Computed values

- ordered Cd0.25Mg0.25Zn0.5O [Pm]: r2SCAN meta-GGA formation energy -1.8 eV/atom
- Zr2N2ClBr [R3m], sheet, 1 layer: SevenNet-l3i5+D3(BJ) (machine-learned potential) formation energy -1.8 eV/atom